Calculated properties

[optB86b-vdW] orthorhombic AlB4Cr2V (Pmmm): density of states within about 0.4 eV of the Fermi energy = 0.397 states/eV per atom
[PBEsol] cubic AgCl6PdTl2 (Fm-3m), neutral V_Ag, 40-atom cell (remark: doubtful): density of states within about 0.4 eV of the Fermi energy = 0.204 states/eV per atom
[r²SCAN] orthorhombic AlLa2Ni8Rh (Cmmm), neutral V_Ni (next to 1 Al, 3 La, 7 Ni and 1 Rh), 36-atom cell: density of states within about 0.4 eV of the Fermi energy = 0.947 states/eV per atom
[PBEsol] BaMgPdZn (R3m), In substituting for Mg, 1 in 8: density of states within about 0.4 eV of the Fermi energy = 0.553 states/eV per atom
[optPBE-vdW] monoclinic Mg4Pt2SrY (Pm): density of states within about 0.4 eV of the Fermi energy = 0.558 states/eV per atom
[GAM] hexagonal Al2CaCu4Hf (P-6m2), neutral V_Hf, 32-atom cell: density of states within about 0.4 eV of the Fermi energy = 0.451 states/eV per atom
[vdW-DF-cx] rhombohedral Cu3Mg2Ni (R-3m), Al_Mg, 1 in 8: density of states within about 0.4 eV of the Fermi energy = 0.389 states/eV per atom
[AM05] triclinic AlAsIn5N5 (P1), neutral O_i, 24-atom cell: density of states within about 0.4 eV of the Fermi energy = 0.066 states/eV per atom
[r²SCAN+rVV10] V3RuRh4 (Amm2), neutral V vacancy (site 1 of 3), 32-atom cell: density of states within about 0.4 eV of the Fermi energy = 0.829 states/eV per atom, spin polarization near EF = 10.96 %, total magnetization of the cell = 8.351 Bohr magnetons, largest local magnetic moment (spin contribution) = 1.254 Bohr magnetons
[r²SCAN+D3(BJ)-ATM] tetragonal TiV5W2 (I4/mmm): density of states within about 0.4 eV of the Fermi energy = 1.340 states/eV per atom
[optB88-vdW] tetragonal GeNi4Si (P4mm), neutral V_Ni (5-fold site), 24-atom cell: density of states within about 0.4 eV of the Fermi energy = 0.319 states/eV per atom
[r²SCAN] monoclinic Pt2SiZn (P2_1/m): density of states within about 0.4 eV of the Fermi energy = 0.298 states/eV per atom